The mean line of the regular Si atoms inside the amorphous SiO2 in a stack of nitrided SiO2 on Si(110) was studied in PBEsol ΔSCF on HSE06 geometries (remark: one small model of the interface; the frozen core made Si's shifts 12% too large in test molecules; includes this model's interface dipole), where its Si 2p core-electron binding energy shift (ΔCEBE), with the average inside the silicon set to zero equals 3.66 eV.